crystal  symmetry  method  volume [Å³/atom]
cubic BaCaAgBi  F-43m  TM  31.5